DFT results

Calculations on the C<sub>2</sub>H<sub>4</sub>⁺ + Ru(CO) + 2e⁻ fragmentation channel of gas-phase Ru(C<sub>2</sub>H<sub>4</sub>)(CO) under electron impact with PBE0-D3(BJ)//ωB97X-D3(BJ) (remark: not checked against measurements; a ground state's spin is unsure) yield a thermochemical threshold energy at 0 K of 11.70 eV.
With CCSD(T)//ωB97X-D3(BJ), we obtain for the gas-phase ion-pair dissociation e⁻ + SbHBr<sub>2</sub> → SbHBr⁺ + Br⁻ + e⁻ (remark: not checked against measurements) a thermochemical threshold energy at 0 K of 7.70 eV.
With PBE0-D3(BJ)//ωB97X-D3(BJ), we obtain for the gas-phase dissociative ionization e⁻ + c-C4HF7 → c-C4F7⁺ + H + 2 e⁻ (parent molecule: heptafluorocyclobutane) a thermochemical threshold energy at 0 K of 14.19 eV.
With CCSD(T)//ωB97X-D3(BJ), we obtain for the gas-phase ion-pair dissociation e⁻ + LuCl<sub>3</sub> → LuCl<sub>2</sub>⁺ + Cl⁻ + e⁻ (remark: not checked against measurements) a thermochemical threshold energy at 0 K of 8.59 eV.
Calculations on the gas-phase dissociative ionization e⁻ + SiF3(NHMe) → SiF3⁺ + NHMe + 2 e⁻ with ωB97M-V//ωB97X-D3(BJ) (remark: not checked against measurements) yield a thermochemical threshold energy at 0 K of 13.86 eV.
With ωB97M-V//ωB97X-D3(BJ), we obtain for the gas-phase dissociative electron attachment e⁻ + IrF(NH2) → Ir(NH2) + F⁻ (remark: not checked against measurements; a ground state's spin is unsure) a thermochemical threshold energy at 0 K of 1.35 eV.
Calculations on the gas-phase dissociative ionization e⁻ + Mo(cod) → Mo + cod⁺ + 2 e⁻ (cod: 1,5-cyclooctadiene) with B2GP-PLYP-D3(BJ)//ωB97X-D3(BJ) (remark: not checked against measurements) yield a thermochemical threshold energy at 0 K of 10.55 eV.
Calculations on dissociative electron attachment to gas-phase CH<sub>2</sub>FCF<sub>3</sub> producing CF<sub>3</sub>⁻ and CH<sub>2</sub>F (parent molecule: 1,1,1,2-tetrafluoroethane) with r2SCAN-D4//ωB97X-D3(BJ) (remark: not checked against measurements) yield a thermochemical threshold energy at 0 K of 2.29 eV.